compound, space group, case, method, HSE06 starting-point band gap for G0W0 [eV]
MgFe2O3, C2/c, start: HSE06, DFT (HSE06), 2.67